{"formula": "C10H10O2S2", "sg": "C2/c", "case": "-0.75% equibiaxial strain in (010)", "xc": "r²SCAN+rVV10", "calculated lowest direct bandgap [eV]": 3.781}